compound & symmetry & system & functional & out-of-plane (c-axis) ρλ product [10⁻¹⁶ Ω m²] \\
\hline
C1 Cd1 Hf1 Sc2 & P4/mmm & lattice fixed to that of Sc2HfInC & PBEsol & 32.94 \\